DFT results

According to r2SCAN ΔSCF on r2SCAN+rVV10 geometries, a surface Ta atom (bonded to 5 N, and to F of the adsorbate; 0.7 Å below the adsorbate-free surface's top heavy atom) beside intact adsorbed CHF3 on clean, distorted cubic TaN(100) surface (at a coverage of 0.65/nm²) (remark: its lab check passed, but had no case like this; the thin slab distorts; the surface is metastable, as it has a lower form; the slab is probably too thin, so it may be 0.4 eV off; its calibration, in a metal, may not carry over) has a binding energy of the Ta 4f7/2 photoemission line (zero at the Fermi level, calibrated using one measured line) of 23.92 eV.
At the r2SCAN ΔSCF on r2SCAN+rVV10 geometries level, a surface Ta atom (bonded to H and 10 Ta, and to Ru of the adsorbate; 0.1 Å above the adsorbate-free surface's top heavy atom) beside reacted Ru(EtCp)2 (split into C14H17Ru (on Ta) and H (on Ta)) on pristine tantalum (110) substrate (at a coverage of 0.81/nm²) (remark: its lab check passed, but had no case like this; other products may be lower) shows a binding energy of the Ta 4f7/2 photoemission line (zero at the Fermi level, calibrated using one measured line) of 22.15 eV, a binding energy offset of the tantalum 4f7/2 photoemission peak from the substrate's own peak of 0.58 eV, a Ta 4f7/2 initial-state shift vs. the substrate line of 0.59 eV and a final-state contribution to the Ta 4f7/2 core-level shift relative to the substrate peak of -0.01 eV.